In the lab, unstrained LaMn4Al8 (ThMn12 type, I4/mmm) shows a = 9.02, c = 5.16 Å. At the PBEsol level, LaMn4Al8 (I4/mmm, tetragonal) (-2.25% (001) biaxial strain) shows a cell parameter a of 8.641 angstrom, a cell parameter along the c axis of 5.182 angstrom, a mass density of 4.932 g/cm³, an average nearest-neighbor distance of 2.594 angstrom, a minimum first-shell distance around La of 2.949 angstrom and a first-shell La bond distance (max.) of 3.318 angstrom.

According to PBE+D3(BJ), ordered In0.5Ga0.5Te (P63mc, hexagonal) has a formation energy of -0.28 eV per atom.

At the PBE+D3(BJ) level, TiCl3 (P-31m, trigonal) shows a total DOS at the Fermi energy of 0.731 states/eV per atom, a spin polarization ratio near the Fermi energy of 100 % and a highest spin magnetic moment among all atomic sites of 0.834 μB.

According to PBEsol, ordered ScTa0.5Nb0.5Ag2 (Pmm2, orthorhombic) has a formation energy of 0.11 eV per atom.

At the r2SCAN level, BaSnHf2O6 (P4/mmm, tetragonal) shows a calculated min. direct gap of 3.571 eV.

According to rigid-ion Morse (force field), GeSi2O6 (C222, orthorhombic) (uniaxial [001] strain of +3%, laterally clamped) has a strain energy E_s of 7.397 meV atom⁻¹ and a uniaxial stress σ (positive in tension) of 5.277 GPa.

At the PBEsol level, CrFeB8 (P2/m) (+3% uniaxial strain along [100]) shows a calculated band gap of 0.00 eV.

According to PBEsol, AuCu3Sn4 (P2/m) (+3% uniaxial strain along [100], other dimensions held) has an average nearest-neighbor distance of 2.664 angstrom, a minimum first-shell distance around Au of 2.645 angstrom and a first-shell Au bond distance (max.) of 2.829 angstrom.

According to PBEsol, Li2SnO2 (P-3m1, trigonal) has a mass density of 4.781 g/cm³, an average nearest-neighbor distance of 2.097 angstrom, a cell parameter a of 3.353 angstrom, a cell parameter along the c axis of 5.873 angstrom and an avg. NN distance at the Sn site (6 neighbors) of 2.548 angstrom.

According to PBE, B2 FeRh has a Debye temperature from elastic constants of 394.6 K.

At the r2SCAN level, a 2D sheet of CdSeMoO6 (in-plane ε_xx = ε_yy = -1.5%) shows a CBM effective mass of 1.74 m_0.

According to rVV10, Ruddlesden-Popper Sr2ZrO4 (I4/mmm, tetragonal) (pressurized to 8 GPa) (remark: doubtful) has a CBM effective mass of 0.51 m_0.

According to PBE+D4, As2SeTe2 (R-3m, rhombohedral) has a K_0 of 44 GPa.

At the SCAN level, In2GaAs3 (P63mc, hexagonal) (remark: doubtful: it includes the strain energy of another functional's geometry) shows an E − E(P3m1 order, 33% unlike pairs) of -0.088 meV atom⁻¹.

According to r2SCAN+D3(BJ), YScAlN3 (P3m1, trigonal) has a V/N of 11.3 A^3/atom.

At the LDA level, antiperovskite Fe3NiN (under uniaxial strain of -1.5% in the [110] direction) shows a total DOS at the Fermi energy of 1.381 states/eV per atom, a spin polarization ratio near the Fermi energy of -43.95 % and a highest spin magnetic moment among all atomic sites of 1.791 μB.

Measurements on unstrained In2O3 (Ia-3) find an optical gap of 3.7 eV. According to HSE06@PBE, corundum-type In2O3 (R-3c) (+2% biaxial strain in the (0001) plane, other dimensions held) has a calculated min. direct gap of 2.143 eV.

According to PBE, ordered Mg0.8Zn0.2O (C2/m, monoclinic) has a static relative permittivity of 13.2.

According to PET-MAD-S 1.6 (machine-learned potential), TlGaF4 (I-4m2, tetragonal) has a V/N of 17.2 A^3/atom.

At the r2SCAN level, TiO2 (P3221, trigonal) (+2.4% (0001) biaxial strain, out-of-plane dimension fixed) shows a strain energy E_s of 11.91 meV atom⁻¹ and an average in-plane stress (tensile positive) of 3.950 GPa.

In experiments on unstrained InGaO3 (β-Ga2O3 type, C2/m), the band gap is 3.3 eV (approximate). According to PBEsol, InGaO3 (R3c, rhombohedral) (+1.6% (0001) biaxial strain) has a calculated band gap of 1.50 eV.

At the r2SCAN+D3(BJ) level, MoNbSe2Te2 (P3m1, trigonal) shows a formation energy of -0.61 eV per atom.

At the PBE level, Fe2PtNi (P2/m, monoclinic) shows a cell parameter a of 4.471 angstrom, a unit cell dimension b of 2.663 angstrom, a cell parameter along the c axis of 4.528 angstrom, a mass density of 11.87 g/cm³, an average nearest-neighbor distance of 2.602 angstrom and a β (conventional cell) of 108.5 deg.

According to PBEsol, LiAuB2Si2 (P-3m1, trigonal) has a V/N of 13.0 A^3/atom.

According to RPBE, Mn2PtNi9 (P4/mmm, tetragonal) has a net magnetization of 1.01 μ_B/atom.

According to PBE, BaPbZr2O6 (Pmm2, orthorhombic) (+1.5% (100) biaxial strain) has a V/N of 15.4 A^3/atom.

At the GW (G₀W₀@PBEsol) level, HfZrTi2O8 (P-4m2) shows a calculated band gap of 4.02 eV.

According to PBEsol, AgTe (F-43m, cubic) (with the lattice vectors of AgSe) has a DOS near E_F (about ±0.2 eV) of 0.615 states/eV per atom, a mean Fermi speed of 7.577 10⁵ m/s, a stiffness matrix element C11 of 106.4 GPa, a stiffness matrix element C12 of 129.7 GPa and a stiffness matrix element C44 of -19.76 GPa.

According to PBE+D3(BJ), MoAsF (R3m, rhombohedral) (under uniaxial strain of +1.5% in the [1-100] direction) has a strain energy E_s of 1.823 meV atom⁻¹ and a uniaxial stress σ (positive in tension) of 2.621 GPa.

According to r2SCAN, ordered Si0.5Ge0.5O2 (P21, monoclinic) has a V/N of 15.4 A^3/atom.

According to PW91, Cu6MnO8 (R-3m, rhombohedral) has a net magnetization of 0.19 μ_B/atom.

At the PBEsol level, MgLa2SiO6 (P4/mmm, tetragonal) shows a CBM effective mass of 0.55 m_0.